Compound  Space group  Case  Theory  Volume [Å³ per atom]
In5GaSb6  C222, #21  -  rMS-RPBEl  34.7
AuSbSe  C2/m, #12  at 6 GPa  BEEF-vdW  24.0